Computed values

When NaGaPo2 (space group I4/mcm, tetragonal) is calculated with r²SCAN+rVV10, the perceptual lightness L* is 70, the a* is 1, the CIELAB b* (+ yellow, − blue) is 3 and the chroma C* is 3. When Nb10Ge6P (space group P-31m, trigonal) is calculated with r²SCAN, the perceptual lightness L* is 77, the a* is 4, the CIELAB b* (+ yellow, − blue) is 4 and the chroma C* is 5. We ran r²SCAN on Ni9GaSi2 (space group P4/mmm) and found that its perceptual lightness L* is 86, its a* is -2, its CIELAB b* (+ yellow, − blue) is 4 and its chroma C* is 4. We ran r²SCAN on Y3Pt4Ga2 (space group C2/m, monoclinic) and found that its perceptual lightness L* is 74, its a* is 7, its CIELAB b* (+ yellow, − blue) is 5 and its chroma C* is 9. When Sc7Bi (space group Fm-3m, cubic) is calculated with r²SCAN, the perceptual lightness L* is 77, the a* is 0.00, the CIELAB b* (+ yellow, − blue) is 3 and the chroma C* is 3. We ran r²SCAN on Hf2AgZn (space group P4mm, tetragonal) and found that its perceptual lightness L* is 79, its a* is -1, its CIELAB b* (+ yellow, − blue) is -3 and its chroma C* is 3. When VRhIr2 (space group Cmcm, orthorhombic) is calculated with r²SCAN, the perceptual lightness L* is 86, the a* is -1, the CIELAB b* (+ yellow, − blue) is -2 and the chroma C* is 2. When Ni5InAl4 (space group P4/mmm, tetragonal) is calculated with r²SCAN, the perceptual lightness L* is 70, the a* is -6, the CIELAB b* (+ yellow, − blue) is -9 and the chroma C* is 10. When ZrRhAu (space group I4mm, tetragonal) is calculated with r²SCAN, the perceptual lightness L* is 72, the a* is -1, the CIELAB b* (+ yellow, − blue) is -5 and the chroma C* is 5. When CaIr2GaGe (space group P4/nmm, tetragonal) is calculated with r²SCAN, the perceptual lightness L* is 78, the a* is 1, the CIELAB b* (+ yellow, − blue) is 2 and the chroma C* is 3. We ran r²SCAN on TmRhSn (space group P-62m) and found that its perceptual lightness L* is 74, its a* is -3, its CIELAB b* (+ yellow, − blue) is -1 and its chroma C* is 3. When Ca5Pd2Ag (space group I4/mcm, tetragonal) is calculated with r²SCAN, the perceptual lightness L* is 83, the a* is 1, the CIELAB b* (+ yellow, − blue) is 11 and the chroma C* is 11. We ran r²SCAN on BaAu2GaSi (space group P4/nmm, tetragonal) and found that its perceptual lightness L* is 82, its a* is -6, its CIELAB b* (+ yellow, − blue) is 12 and its chroma C* is 13. We ran r²SCAN on Ca3Cu6Al2 (space group Im-3m, cubic) and found that its perceptual lightness L* is 82, its a* is 2, its CIELAB b* (+ yellow, − blue) is 12 and its chroma C* is 13. We ran r²SCAN on Hf2Pt2CuZn (space group Ibam) and found that its perceptual lightness L* is 80, its a* is -2, its CIELAB b* (+ yellow, − blue) is 6 and its chroma C* is 6. When Sc5Ga2Ge2 (space group Cmce, orthorhombic) is calculated with r²SCAN, the perceptual lightness L* is 73, the a* is 5, the CIELAB b* (+ yellow, − blue) is 3 and the chroma C* is 6. When VCo9Al2 (space group P4/mmm) is calculated with r²SCAN, the perceptual lightness L* is 82, the a* is 3, the CIELAB b* (+ yellow, − blue) is 4 and the chroma C* is 5. When Mg4TaNb3N8 (space group R-3m, rhombohedral) is calculated with r²SCAN, the perceptual lightness L* is 50, the a* is -2, the CIELAB b* (+ yellow, − blue) is -22 and the chroma C* is 22. When dititanium nitride (Ti2N) (space group R-3m, rhombohedral) is calculated with r²SCAN, the perceptual lightness L* is 76, the a* is 0.00, the CIELAB b* (+ yellow, − blue) is 2 and the chroma C* is 2. We ran r²SCAN on ZrPt5Al (space group P4/mmm) and found that its perceptual lightness L* is 82, its a* is 2, its CIELAB b* (+ yellow, − blue) is -3 and its chroma C* is 3. When BaSrMgRh (space group R3m, rhombohedral) is calculated with r²SCAN+rVV10, the perceptual lightness L* is 75, the a* is 0.00, the CIELAB b* (+ yellow, − blue) is -3 and the chroma C* is 3. When Mg6Pt5Ga (space group Immm) is calculated with r²SCAN, the perceptual lightness L* is 84, the a* is 0.00, the CIELAB b* (+ yellow, − blue) is 6 and the chroma C* is 6. When HfZrPd4Al2 (space group P-6m2) is calculated with r²SCAN, the perceptual lightness L* is 70, the a* is -4, the CIELAB b* (+ yellow, − blue) is -8 and the chroma C* is 9. When HfTiCr4 (space group F-43m, cubic) is calculated with r²SCAN, the perceptual lightness L* is 85, the a* is -1, the CIELAB b* (+ yellow, − blue) is 5 and the chroma C* is 5.